First-principles data

Mg2Hg2S3Se (R3m) / PBEsol / formation energy from the elements: -0.75 eV atom⁻¹
In3AsS3 (#8) / PBEsol (remark: doubtful: the gap is so narrow that the bands may be inverted) / harmonic average of the effective mass of holes over crystal directions: 0.624 m0
Cs2FeF6 (#164), magnetic moments reversed on every other (10-11) plane / r2SCAN (remark: doubtful: it includes the strain energy of another functional's geometry) / E − E_FM (reference started ferromagnetic): -102.6 meV per Fe atom
LaYO3 (Imma), -2% biaxial strain in the (100) plane / HSE06 / a-axis length: 6.096 Å / cell length b: 8.502 Å / cell length c: 5.788 Å / ρ: 6.107 g/cc / nearest-neighbor distance averaged over all atoms: 2.233 Å / smallest first-neighbour distance of lanthanum: 2.270 Å